DFT results

## one Ca atom on free-standing monolayer 1H-MoSe2 with O in place of one Se of the upper face, at its deepest site
r2SCAN+rVV10 results
minimum Ca–Mo separation: 3.33 Å